Simulation summary

- baddeleyite-type HfO2, substitutional Ti on the Hf site adjacent to F at an interstitial site, charge -2, spin 1/2, about C1 symmetry, nucleus: F with 3 Hf at 2.19 to 2.37 Å and 5 O at 2.28 to 2.52 Å, part of the defect, 3.25 Å from the atom with the most spin: PBEsol on HSE06 geometries spin-up minus spin-down electron count in the atom's Voronoi cell 0.005 electrons